DFT results

Within PBEsol on HSE06 geometries, Cu substituting for La (CuLa) in hexagonal lanthanum(III) oxide (P3̄m1, no. 164) (charge +1, spin 1/2, about C1 symmetry, nucleus: La with 7 O at 2.34 to 2.82 Å, 2.73 Å from the atom with the most spin) (remark: a lower, rearranged state exists; the isotropic part lacks core polarization) is found to have an isotropic part of the ¹³⁹La hyperfine tensor of -8.88 MHz and a ¹³⁹La dipolar hyperfine term A_dip (A∥ = A_iso + 2A_dip) of -0.61 MHz.